First-principles data

r2SCAN meta-GGA gives the (131) surface of MnNi5 (Cmmm) a work function of 4.77 eV.

r2SCAN+U gives monoclinic strontium cobalt tungstate a D_calc of 6.83 g/cm^3 and a formation energy ΔEcp relative to the most competing phases of -39 meV atom⁻¹.

HSE06 hybrid DFT gives Ag2HgSiTe4 (#121) a computed minimum direct band gap of 0.64 eV.

r2SCAN meta-GGA predicts that Fe7Ni5 (#65) has a D_calc of 8.29 g/cm^3, a formation energy ΔEcp relative to the most competing phases of 55 meV atom⁻¹, an atomisation energy per atom of 4.70 eV atom⁻¹ and an electronic density of states at the Fermi level N(EF) of 0.69 per eV per atom.

HSE06 hybrid DFT predicts that ordered Cs0.5K0.5OH (#140) has a computed Eg of 5.40 eV.

r2SCAN meta-GGA predicts that HgZnO2 (R-3m) has a net spin moment of 0.00 μ_B/atom.

HSE06 hybrid DFT predicts that Mg3WN4 (Pmn21) has a computed minimum direct band gap of 4.99 eV.

the relaxation of a second structure type (r2SCAN) predicts that tetragonal silver indium diselenide has an Eg (DFT, α-NaFeO2 structure type) of 0.00 eV.

r2SCAN meta-GGA gives ScRuGe (P-62m) a net spin moment of 0.00 μ_B/atom.

r2SCAN+rVV10 predicts that Sr2NiGa (#160) has an atomic volume of 31.4 Å3/atom.

In experiments on BeF2 (phase not stated), the cohesive energy is 1502 kJ/mol (atomization energy of the solid, per formula unit). diffusion Monte Carlo on cohesion (with LDA's fixed nodes) gives α-quartz beryllium fluoride an atomisation energy per atom calculated with diffusion QMC of 5.28 eV atom⁻¹.

HSE06 hybrid DFT predicts that Cu2ZnSiTe2Se2 (#1) has a computed minimum direct band gap of 1.69 eV and a computed electronic band gap Eg with SOC included of 1.56 eV.